PBEsol on HSE06 geometries predicts that a vacancy of Ga next to a vacancy of N in wurtzite GaN (space group P63mc) (charge +1, spin 1/2, about C1 symmetry, nucleus: Ga with 4 N at 1.93 to 1.95 Å, 1.93 Å from the atom with the most spin) (remark: the isotropic part lacks core polarization) has a gallium-69 contact hyperfine constant of -75.1 MHz and an axial hyperfine coupling constant b of ⁶⁹Ga (with A∥ = a + 2b) of 3.50 MHz.